DFT results

Q: What does DFT-HSE06 give for AgAs (P2₁2₁2₁)?
A: The calculated minimum direct energy gap is 0.75 eV.

Task: estimate the DFT-HSE06 result for Rb₂NiS₂ (Immm).
Answer: calculated minimum direct energy gap 3.07 eV